Simulation summary

DFT (LDA) predicts that Zr substituting for U in URu2Si2 (C2/m) (1 in 6) (remark: doubtful: it includes the strain energy of another functional's geometry) has a substitution energy E_sub of -1.3 eV.
DFT (PBEsol) predicts that the point defect Ag_Au in AuGeAs2 (I-42d, tetragonal) (1 out of 8) has a substitution energy E_sub of 0.3 eV.